First-principles data

CrFeP (Pnma)
functional: r2SCAN meta-GGA
magnetic moment: 0.00 μB/atom

trigonal MgZn2P2 (P-3m1, trigonal)
functional: r2SCAN meta-GGA
rigidity modulus: 44 GPa
Young's modulus E: 111 GPa

CuIn3Sb2Te2 (P-4m2)
functional: r²SCAN+rVV10
density: 5.82 g/cm^3
E_hull (compound itself excluded from the hull): 13 meV per atom
cohesive energy: 3.07 eV/atom

tetragonal Hg2SnGeAs4 (I-4, tetragonal), (101) facet
functional: r²SCAN+rVV10
specific surface energy: 0.62 J m⁻²

hexagonal Ba2Ge5Si3O18 (P-6, hexagonal)
functional: r2SCAN meta-GGA
magnetic moment: 0.00 μB/atom

monoclinic LaAgTe2 (P2_1/c, monoclinic)
functional: r2SCAN meta-GGA
ΔEf: -1.23 eV/atom

MnRhSi (Pnma)
functional: r2SCAN meta-GGA
width of the photon-energy range with indefinite permittivity: 0.00 eV
C*: 2
CIE L*: 76
red–green coordinate a*: 0.00
yellowness (b*): 2
smallest eigenvalue of the plasma frequency tensor: 3.09 eV

tetragonal MnPd5S (P4/mmm, tetragonal)
functional: r2SCAN meta-GGA
magnetic moment: 0.00 μB/atom

rhombohedral LiZrS2 (R-3m, rhombohedral)
functional: r²SCAN+rVV10
plasma frequency for light polarized along a: 5.16 eV
ħω_p,b: 5.16 eV
c-axis plasma energy ħω_p: 1.79 eV
ωp (maximum over directions): 5.16 eV

tetragonal Ta5Mn3 (P-4m2, tetragonal), (211) facet
functional: r2SCAN meta-GGA
specific surface energy: 2.46 J m⁻²

trigonal Ni9SiSb2 (P-3m1, trigonal)
functional: r2SCAN meta-GGA
density: 9.33 g/cm^3
E_hull (compound itself excluded from the hull): 53 meV per atom
cohesive energy: 4.48 eV/atom
DOS(EF): 0.63 per eV per atom

Ba2PdGe3 (Fmmm)
functional: r2SCAN meta-GGA
ΔEf: -0.74 eV/atom

MgHgCd2S4 (I-42m)
functional: r2SCAN meta-GGA
magnetic moment: 0.00 μB/atom

orthorhombic Sc5Pd4Si6 (Immm, orthorhombic)
functional: isotropic Eliashberg theory in r²SCAN
Tc (isotropic Migdal–Eliashberg): 0.0 K

trigonal Sc6HO (P-31c, trigonal)
functional: revTPSS
ΔEf: -0.88 eV/atom

monoclinic Al2Ge2O7 (C2/c, monoclinic), compare: mixture
functional: RPBE against the same mixture relaxed again
RPBE energy relative to the mixture of competing phases: -27 meV per atom

orthorhombic MgRh2Ge2O8 (Imm2, orthorhombic)
functional: r²SCAN+U
magnetic moment: 0.00 μB/atom

cubic Ni2FeO4 (Fd-3m, cubic)
functional: r2SCAN meta-GGA
magnetic moment: 0.29 μB/atom

trigonal BaBPO5 (P3_221, trigonal)
functional: HSE06 hybrid DFT
computed minimum direct band gap: 7.55 eV
computed band gap including spin-orbit coupling: 7.55 eV

trigonal ZnHfN2 (P3m1, trigonal)
functional: harmonic phonons in HSE06 (as a correction to r²SCAN's)
mean phonon wavenumber at the HSE06 level: 339.5 cm^-1
ZPE (HSE06): 63.1 meV per atom
wavenumber of the softest cell-doubling phonon with the HSE06 hybrid functional (negative when imaginary): 48 cm^-1
maximum phonon frequency (HSE06): 758 cm^-1

HgZn3Te4 (I-42m)
functional: an optimally tuned hybrid (PBE-based, with a spin-orbit correction)
computed direct–fundamental bandgap difference (optimally tuned hybrid functional): 0.00 eV

tetragonal Sc2MgSi2 (P4/mbm, tetragonal), (201) facet
functional: r2SCAN meta-GGA
specific surface energy: 1.40 J m⁻²

tetragonal TiNbCu (P4/nmm, tetragonal)
functional: r2SCAN meta-GGA
density: 7.33 g/cm^3
E_hull (compound itself excluded from the hull): 21 meV per atom
cohesive energy: 5.08 eV/atom
DOS(EF): 0.88 per eV per atom

rhombohedral Li2BiCo3O8 (R-3m, rhombohedral), (01-15) facet, without spin polarization
functional: r²SCAN+U
remark: may be polar
specific surface energy: 1.43 J m⁻²